{"compound": "LiZrSe2", "space_group": "No. 164", "system": "at the r2SCAN equilibrium geometry", "method": "r2SCAN + Boltzmann transport with a constant mean free path", "remark": "this method missed its lab check; the lattice has imaginary phonons at 295 K in one or more functionals; so anisotropic that a polycrystal's value can lie far from the mean", "ordinary weak-field Hall coefficient at 295 K (negative if electron-like) (field along a) [×10⁻¹⁰ m³/C]": -2.12, "ordinary weak-field Hall coefficient at 295 K (negative if electron-like) (field along c) [×10⁻¹⁰ m³/C]": -3.89, "ordinary weak-field Hall coefficient at 295 K (negative if electron-like) (averaged over directions) [×10⁻¹⁰ m³/C]": -2.71}
{"compound": "gas-phase reaction TiH(OMe)3 → Ti(OMe)3 + H", "method": "a collision-limit estimate on PBE0-D3(BJ)", "remark": "not checked against measurements", "log10 of an upper bound on the high-pressure rate constant in s⁻¹ (200 °C)": -7.9, "log10 of an upper bound on the high-pressure rate constant in s⁻¹ (300 °C)": -3.3, "log10 of an upper bound on the high-pressure rate constant in s⁻¹ (400 °C)": -0.1}
{"compound": "the gas-phase protolysis MoF5 + HI → MoF4I + HF", "method": "r2SCAN-D4//ωB97X-D3(BJ)", "remark": "the same calculation in ωB97M-V missed its lab check on activation energies", "activation enthalpy at 298 K (from separated reactants, doublet path) [kJ/mol]": -1.3}
{"compound": "fluorinated bixbyite In2O3(111), with 3.4 F per nm²", "system": "ligand transfer F* + SiHCl(CH3)2 → H* + SiFCl(CH3)2, which hands H to a top In atom (originally bonded to 3 O and 3 F), 1.78 nm² cell", "method": "HSE06-D3(BJ)//r2SCAN+rVV10", "remark": "r2SCAN+rVV10 missed its lab check on barriers", "activation barrier (from the adsorbed state) [eV]": 0.89, "transition-state energy (relative to the separated reactants) [eV]": 0.31, "reverse barrier (from the adsorbed products) [eV]": 0.92, "overall barrier (largest rise from any state to a later one, desorption included) [eV]": 0.89}
{"compound": "gas-phase dissociation 4-CF3C6H4NH2 → C7H5F3N (SMILES [NH]c1ccc(C(F)(F)F)cc1) + H", "system": "parent molecule: 4-(trifluoromethyl)aniline", "method": "B2GP-PLYP-D3(BJ)//ωB97X-D3(BJ)", "remark": "not checked against measurements; spin-contaminated", "bond dissociation energy at 0 K [eV]": 4.10}
{"compound": "gas-phase dissociation Sn(O)Me⁻ → SnO + CH3⁻", "method": "ωB97M-V//ωB97X-D3(BJ)", "remark": "not checked against measurements", "dissociation energy at 0 K [eV]": 2.81}
{"compound": "electron-impact ion-pair formation from gas-phase MoO2I giving MoO2⁺ and I⁻", "method": "ωB97M-V//ωB97X-D3(BJ)", "remark": "not checked against measurements", "thermochemical threshold energy at 0 K [eV]": 8.77}
{"compound": "Al(N(CH3)2)Cl2 adsorbed on Al-terminated Al3Ti(110)", "method": "detailed balance with unit sticking on RPBE//rev-vdW-DF2", "remark": "the same calculation in rev-vdW-DF2 missed its lab check on binding energies", "log10 of the desorption rate constant in s⁻¹ (200 °C)": 5.3, "log10 of the desorption rate constant in s⁻¹ (300 °C)": 7.5, "log10 of the desorption rate constant in s⁻¹ (400 °C)": 9.0}
{"compound": "one Zr atom on free-standing monolayer 1H-MoS2 with O in place of one S of the upper face", "system": "where it lands from above, in a periodic sheet of 81 atoms", "method": "HSE06+rVV10 on r2SCAN+rVV10 geometries", "highest filled level relative to the vacuum (on the atom's side) [eV]": -4.56, "lowest empty level relative to the vacuum (on the atom's side) [eV]": -3.82}
{"compound": "otherwise H-covered diamond(111)", "system": "reaction CH3* → CH2* + H* (decomposition of an adsorbed fragment; the group's H moves to a surface C atom that is two bonds from its site) at two neighbouring top atoms (C-CH3 and bare C), periodic cell with a 0.88 nm² cross section", "method": "HSE06-D3(BJ)//r2SCAN+rVV10", "remark": "r2SCAN+rVV10 missed its lab check on barriers", "activation barrier [eV]": 1.26, "reverse barrier [eV]": 1.23}
{"compound": "B2 LaMg", "space_group": "No. 221", "system": "at the r2SCAN equilibrium geometry", "method": "HSE06 + Boltzmann transport with a constant mean free path", "remark": "not checked against measurements", "transverse orbital magnetoresistance Δρ/ρ (averaged over three axes, with field times mean free path at 100 T nm) [%]": 0.40, "transverse orbital magnetoresistance Δρ/ρ (averaged over three axes, with field times mean free path at 1000 T nm) [%]": 11, "longitudinal orbital magnetoresistance Δρ/ρ (averaged over three axes, with field times mean free path at 100 T nm) [%]": 0.20, "longitudinal orbital magnetoresistance Δρ/ρ (averaged over three axes, with field times mean free path at 1000 T nm) [%]": 8.3}
{"compound": "wurtzite ZnO containing 25 at.% beryllium relative to total cations", "system": "(0001) film, biaxial strain ε = -2%, one quasi-random cation arrangement in a Zn36Be12O48 cell", "method": "r2SCAN+rVV10", "remark": "not checked against measurements; linear only in small strains", "longitudinal sound speed along c at open circuit [km/s]": 7.08}
{"compound": "the reaction cyclo[CH2CH2CH2CHCH]* → cyclo[CH2CH2CHCHCH]* + H* on Mo/Si-terminated tetragonal MoSi2(110)", "method": "rev-vdW-DF2", "remark": "not checked against measurements", "reaction energy (each species adsorbed separately) [eV]": 0.15}
{"compound": "H-passivated Si(001)-(2×1) with nonrebonded SB step edges", "system": "reaction SiHCl3(g) + H* → SiHCl2* + HCl(g) (exchange with a surface group; the two bonds swap partners) at a surface Si atom at a step's edge, 4.73 nm² slab cell", "method": "transition-state theory on ωB97M-V//r2SCAN+rVV10 with a CCSD(T) cluster correction", "remark": "not checked against measurements", "log10 of the rate constant of crossing the barrier in s⁻¹ (from the adsorbed state, 800 °C)": 0.4, "log10 of the rate constant of crossing the barrier in s⁻¹ (from the adsorbed state, 1000 °C)": 2.4}
{"compound": "polar o-HfO2 (Pca21) with 12.5% Al on the cation sublattice in adjacent-site clusters and 3.12% compensating vacancies on the O sublattice", "system": "unstressed Hf28Al4O62 supercell, single-domain, long axis labelled 1, positive 3 along the polarization relative to the fluorite parent phase", "method": "DFT-PBEsol", "remark": "not checked against measurements", "elastic constant C11 [GPa]": 306, "elastic constant C22 [GPa]": 358, "elastic constant C33 [GPa]": 355, "elastic constant C23 [GPa]": 121, "elastic constant C13 [GPa]": 91, "elastic constant C12 [GPa]": 126}
{"compound": "AbA-BcB-CaC-AcA stacked WS2 homostructure of 4 layers", "system": "stacking listed bottom to top, anions in uppercase", "method": "rev-vdW-DF2", "remark": "not checked against measurements", "mean electrostatic potential at layer 2's atoms minus layer 1's (from the bottom) [mV]": -52.3, "mean electrostatic potential at layer 3's atoms minus layer 2's (from the bottom) [mV]": -61.2, "mean electrostatic potential at layer 4's atoms minus layer 3's (from the bottom) [mV]": -8.9}
{"compound": "N_O defect in a-In-Ga-Zn-O with a cation ratio of In:Ga:Zn = 4:1:1", "system": "O site originally coordinated by Ga (1.82 Å) and two In (2.11 and 2.17 Å)", "method": "DFT-r2SCAN", "remark": "a learned potential made the glass; not checked against measurements, and a related check on crystals missed; one site in one model", "transition level above valence band (+1/-1) [eV]": 0.80}
{"compound": "clean Mo(110)", "system": "reaction GaMe3 → C3H8Ga* + H* (by C-H scission; GaMe3 = trimethylgallium) at a full inhibitor layer of butanethiol (bound by BuSH → C4H9S* + ½ H2; 5.9 per nm²), less one molecule per cell,, lateral cell area: 1.54 nm²", "method": "r2SCAN+rVV10", "remark": "not checked against measurements; other bonds change too", "reaction energy (from the separated reactants to the adsorbed products) [eV]": -0.88}
{"compound": "(10-12)[1-210] symmetric tilt grain boundary in AlB2-type TiB2", "method": "LAK + Landauer transport", "remark": "the same calculation in r2SCAN missed its lab check on pure metals' clean boundaries", "specific resistance [fΩ m²]": 3.18, "mean electron reflection probability [%]": 50.8, "Landauer conductance per area [×10¹⁵ S/m²]": 0.1598}
{"compound": "a free-standing (010) film of 8 cation layers cut from polar orthorhombic (Pca21) ZrO2", "system": "polar axis c, with 2 × (O replaced by 2 F) on each face per 27 Å² cell", "method": "PBEsol on r2SCAN+rVV10 geometries", "remark": "not checked against measurements", "surface energy (mean of both faces, relative to the crystal and free HF and H2O at 0 K) [J/m2]": -1.00, "energy relative to the bulk monoclinic (P21/c) phase and free HF and H2O at 0 K [meV per cation]": -157.1, "energy of the crystal that it was cut from relative to the bulk monoclinic (P21/c) phase [meV per cation]": 52.3, "energy change from the bare film (per O replaced by 2 F, taking up HF and giving off H2O, negative if favorable) [eV]": -2.268, "magnitude of the difference between its faces' vacuum levels [eV]": 0.00}
{"compound": "low-density amorphous InGaZnO4 (mass density 5.53 g/cm³) containing an O_i defect", "system": "at a site where it rests at charge 0 as a peroxide ion, with O bonded to Zn at 1.89 Å, In at 2.10 Å, and O bonded to Ga at 1.88 Å, Zn at 2.13 Å", "method": "DFT-HSE06", "remark": "a learned potential made the glass; not checked against measurements, and a related check on crystals missed; one site in one model; includes a lasting rearrangement of the glass", "transition level above valence band (0/-2) [eV]": 1.55}
{"compound": "amorphous SiO2 containing one OH for every six silicon atoms (simulated as Si36O75H6)", "system": "reaction Si-O + H2O → Si-OH + H-O of one molecule with one Si-O bond, for one representative 1.62 Å Si–O bond, attacked Si coordinated by 4 O, leaving O by 2 Si, Si–O–Si angle 131°", "method": "transition-state theory on r2SCAN+rVV10", "remark": "not checked against measurements; the glass is a bond-switching model; no tunnelling or back reaction", "log10 of the prefactor in s⁻¹ (including the zero-point term, 900 °C)": 12.0}
{"compound": "coincidence interface of tetragonal MoSi2(110) with N-terminated wurtzite AlN(000-1)", "system": "domain-matched at 4:9 surface unit cells, 0.1° twist, AlN carrying strains of -2.8% and -3.1%", "method": "DFT-r2SCAN", "remark": "not checked against measurements; an idealized interface; a lower structure may exist", "work of cleaving inside the MoSi2, leaving its interfacial layer attached [J/m²]": 3.26}
{"compound": "O adsorbed on clean W(110), coverage 28.3 nm⁻²", "system": "lateral cell area of 0.85 nm²", "method": "r2SCAN+rVV10", "remark": "a rebuilt layer, which a real surface needn't reach; from a provisional projection", "mean O-W ICOHP (added O bonded to 2 W) [eV]": -6.61, "mean O-W bond order ICOBI (added O bonded to 2 W)": 0.84}
{"compound": "In-Ga-Zn oxide (amorphous, 2:1:1 metal atomic ratio)", "system": "18 Zn atoms, non-defective cell, melt-quench realization 2", "method": "HSE06 on r2SCAN geometries", "remark": "such values missed their lab check; a learned potential made the glass", "mean size of the quadrupole coupling C_Q of ⁶⁷Zn (over all) [MHz]": 24.8, "mean size of the quadrupole coupling C_Q of ⁶⁷Zn (over the 13 bonded to 4 O) [MHz]": 23.6}
{"compound": "monoclinic hafnia", "space_group": "No. 14", "system": "Os-on-Hf substitution, spin state with total moment 1 μB for defect charge -3 and 0 μB for defect charge -4, metastable form of the defect at charge -3", "method": "r2SCAN + one-dimensional multiphonon theory with HSE06 coupling", "remark": "one charge is never the lowest (negative U); the repulsion is overstated; such values missed their lab check badly, and real capture can be far faster", "direct multiphonon capture cross-section at 300 K (electron capture at charge -3) [cm²]": 1.5e-20}
{"compound": "an O vacancy with added 2 F near the interface of amorphous SiO2 on amorphous InGaZnO4 (model 2)", "system": "6.6 Å into the amorphous InGaZnO4 from interface 1", "method": "DFT-r2SCAN", "remark": "one site in one model; shallow levels aren't counted", "stable charge across the gap of amorphous InGaZnO4 [e]": 0.00}
{"compound": "Hf0.5Zr0.5O2 in the orthorhombic Pbcn structure with 6.25% Ga and 6.25% Ta substitution on the cation sublattice", "system": "fully relaxed, single Hf14Zr14Ga2Ta2O64 SQS", "method": "r2SCAN+rVV10", "remark": "not checked against measurements", "computed band gap (counting any defect levels) [eV]": 4.62}
{"compound": "amorphous SiO2 with 4.1 OH per nm²", "system": "reaction O-H* + SiH2(NHtBu)2 → O-SiH(NHtBu)2* + H2 (first ligand exchange), 1.45 nm² cell", "method": "HSE06-D3(BJ)//r2SCAN+rVV10 with a ωB97M-V cluster correction", "remark": "not checked against measurements; one patch of a glass that a learned potential made", "adsorption energy before reaction (negative if bound) [eV]": -1.37, "reaction energy (from the separated reactants to the separated products) [eV]": -2.05, "reaction energy (from the separated reactants to the adsorbed products, before desorption) [eV]": -2.12, "desorption energy of the gaseous product [eV]": 0.08}
{"compound": "elementary step SiBrI* + * → SiBr* + I* on Mo3Si(110) with Si termination", "method": "rev-vdW-DF2", "Si-I distance in the transition state (breaking bond) [Å]": 3.00, "magnitude of the transition state's imaginary frequency (rigid slab) [cm-1]": 112, "net Bader charge on the adsorbate in the transition state [e]": -0.39, "zero-point correction to the forward barrier [eV]": -0.01}
{"compound": "tetragonal (P42/nmc) phase of ZrO2 doped with Ni on 6.25% of cation sites, with 3.12% of the O sites vacant for charge compensation", "system": "fully relaxed, single Zr30Ni2O62 SQS", "method": "r2SCAN+rVV10", "remark": "not checked against measurements", "shortest edge of the pseudocubic cell [Å]": 5.071, "middle edge of the pseudocubic cell [Å]": 5.079, "longest edge of the pseudocubic cell [Å]": 5.163}
{"compound": "aqueous half-reaction [Cu(CN)(H2O)4]⁺ + e⁻ ⇌ [Cu(CN)(H2O)3] + H2O", "system": "ligand, in any protonation state: cyanide", "method": "PBE0-D3(BJ)/SMD//B3LYP-D4 with no outer waters and a literature proton hydration energy", "remark": "the same calculation in ωB97M-V/SMD missed its lab check; the method's mean absolute error on like measurements is 0.38 V", "standard reduction potential vs SHE [V]": 0.73}